Computed values

I3 O9 Y1 (P21/c, #14)
functional: PBEsol
avg. NN distance at the Y site (9 neighbors): 2.447 Å